First-principles data

## CaMgMnN$_2$ in P3m1, No. 156
r2SCAN results
G: 75 GPa
Young's modulus E: 184 GPa

## Cd$_3$SnP$_2$S$_2$ in P3m1, No. 156
r2SCAN+rVV10 results
magnetization M: 0.00 μB per atom

## Mn$_2$Pt in P4/mmm, No. 123
r2SCAN results
G: 82 GPa
Young's modulus E: 205 GPa

## Ni$_3$MoO$_6$ in R3, No. 146, double counting: following, bands: r2scan, kelvin: 600
r2SCAN+DMFT at 600 K, paramagnetic results
E$_g$ (DMFT, paramagnetic): 2.5 eV
DMFT long-time local moment along one axis in the paramagnetic state, maximum over sites: 1.86 μ_B
largest unscreened (instantaneous) local moment along one axis within DMFT: 1.90 μ_B

## KTlHg$_2$Te$_4$ (001) surface in I$\bar{4}$2m, No. 121
r2SCAN+rVV10 results
ionization potential (IP): 5.77 eV

## Pd$_6$Cu$_7$ in P6$_3$/mmc, No. 194
r2SCAN results
atomic volume: 13.1 Å³ per atom

## C3H in R-3m
derived from diffusion Monte Carlo on cohesion (with LDA's fixed nodes) and from the RPA on formation and cohesion (on r2SCAN's orbitals) results
RPA underestimation of the cohesive energy: 0.41 eV atom⁻¹

## SnSe$_3$ in C2, No. 5
r2SCAN+rVV10 results
magnetization M: 0.00 μB per atom

## Na$_2$HfGeO$_5$ in P2$_1$/c, No. 14, no spin
r2SCAN results
volumetric mass density: 4.85 g/cm^3
cohesive energy: 5.46 eV atom⁻¹

## CoRhZrTe6 in P21/m
r2SCAN+rVV10 results
heat of formation: -0.54 eV atom⁻¹

## Y2Fe5Co12 in R-3m
r2SCAN results
magnetization M: 1.74 μB per atom

## ZrAgIn in F-43m
r2SCAN results
magnetization M: 0.00 μB per atom